Calculated properties

formula, symmetry, theory, result
Y3Ag5Al6, Immm, DFT (r2SCAN), interband ε2 (0.5 eV) 56; interband ε2 (0.75 eV) 50; interband ε2 (1 eV) 42; interband ε2 (1.25 eV) 30; interband ε2 (1.5 eV) 27; interband ε2 (2 eV) 21
Ru3Ge7, Im-3m, DFT (r2SCAN), interband ε2 (0.5 eV) 58; interband ε2 (0.75 eV) 47; interband ε2 (1 eV) 41; interband ε2 (1.25 eV) 30; interband ε2 (1.5 eV) 14; interband ε2 (2 eV) 11
Rh5Cu2GaB2, P4/mbm, DFT (r2SCAN), interband ε2 (0.5 eV) 85; interband ε2 (0.75 eV) 58; interband ε2 (1 eV) 31; interband ε2 (1.25 eV) 19; interband ε2 (1.5 eV) 17; interband ε2 (2 eV) 16
Pd2In, Pnma, DFT (r2SCAN), interband ε2 (3 eV) 8.3; interband ε2 (5 eV) 6.0
ScAuZn3, Imm2, DFT (r2SCAN), interband ε2 (3 eV) 14; interband ε2 (5 eV) 7.7
Mg3Ag3Sn, P63/m, DFT (r2SCAN), interband ε2 (0.5 eV) 110; interband ε2 (0.75 eV) 70; interband ε2 (1 eV) 52; interband ε2 (1.25 eV) 43; interband ε2 (1.5 eV) 41; interband ε2 (2 eV) 25
Sc3Ni4P4, Immm, DFT (r2SCAN), interband ε2 (0.5 eV) 23; interband ε2 (0.75 eV) 24; interband ε2 (1 eV) 24; interband ε2 (1.25 eV) 19; interband ε2 (1.5 eV) 22; interband ε2 (2 eV) 21
BaPrMn2O5, P4/mmm, r2SCAN+U, interband ε2 (0.5 eV) 0.00; interband ε2 (0.75 eV) 0.00; interband ε2 (1 eV) 0.01; interband ε2 (1.25 eV) 0.29; interband ε2 (1.5 eV) 0.22; interband ε2 (2 eV) 0.13
Sc5Ru4Ga, P4/mmm, DFT (r2SCAN), interband ε2 (0.5 eV) 67; interband ε2 (0.75 eV) 18; interband ε2 (1 eV) 7.8; interband ε2 (1.25 eV) 7.5; interband ε2 (1.5 eV) 11; interband ε2 (2 eV) 13
Ca2La2In2N, I41/amd, DFT (r2SCAN), interband ε2 (0.5 eV) 30; interband ε2 (0.75 eV) 16; interband ε2 (1 eV) 18; interband ε2 (1.25 eV) 19; interband ε2 (1.5 eV) 26; interband ε2 (2 eV) 20
Ba2BiSb, Amm2, r2SCAN+rVV10, interband ε2 (0.5 eV) 4.7; interband ε2 (0.75 eV) 2.5; interband ε2 (1 eV) 3.8; interband ε2 (1.25 eV) 4.3; interband ε2 (1.5 eV) 3.4; interband ε2 (2 eV) 10
Co2ZnAl, P4/mmm, DFT (r2SCAN), interband ε2 (3 eV) 11; interband ε2 (5 eV) 13
Ti2AlSn, P4/mmm, DFT (r2SCAN), interband ε2 (3 eV) 12; interband ε2 (5 eV) 13
ordered Hf0.5Zr0.5Fe2, F-43m, DFT (r2SCAN), interband ε2 (3 eV) 14; interband ε2 (5 eV) 9.3
La2PtSn2, C2/m, DFT (r2SCAN), interband ε2 (3 eV) 13; interband ε2 (5 eV) 9.1
tantalum nickel sulfide (Ta2NiS5), Cmcm, r2SCAN+rVV10, interband ε2 (0.5 eV) 5.2; interband ε2 (0.75 eV) 4.5; interband ε2 (1 eV) 5.9; interband ε2 (1.25 eV) 6.3; interband ε2 (1.5 eV) 7.5; interband ε2 (2 eV) 11
TmNiAl2, Cmcm, DFT (r2SCAN), interband ε2 (0.5 eV) 38; interband ε2 (0.75 eV) 28; interband ε2 (1 eV) 17; interband ε2 (1.25 eV) 26; interband ε2 (1.5 eV) 33; interband ε2 (2 eV) 20
Pd2PtBi4, R-3m, DFT (r2SCAN), interband ε2 (3 eV) 10; interband ε2 (5 eV) 6.8
NdAuSn, P63mc, DFT (r2SCAN), interband ε2 (0.5 eV) 2.6; interband ε2 (0.75 eV) 17; interband ε2 (1 eV) 16; interband ε2 (1.25 eV) 15; interband ε2 (1.5 eV) 20; interband ε2 (2 eV) 38
Mg3Au2Ga2, Cmmm, DFT (r2SCAN), interband ε2 (3 eV) 9.3; interband ε2 (5 eV) 2.7
Ba2PdZn4Ga3, P-4m2, DFT (r2SCAN), interband ε2 (0.5 eV) 76; interband ε2 (0.75 eV) 42; interband ε2 (1 eV) 28; interband ε2 (1.25 eV) 24; interband ε2 (1.5 eV) 22; interband ε2 (2 eV) 17
ScZr2Sb, Cmcm, DFT (r2SCAN), interband ε2 (0.5 eV) 51; interband ε2 (0.75 eV) 42; interband ε2 (1 eV) 30; interband ε2 (1.25 eV) 24; interband ε2 (1.5 eV) 21; interband ε2 (2 eV) 14
ScTaP2, R3m, DFT (r2SCAN), interband ε2 (3 eV) 14; interband ε2 (5 eV) 12
Ca2AuIn, P4/mmm, DFT (r2SCAN), interband ε2 (3 eV) 7.1; interband ε2 (5 eV) 3.8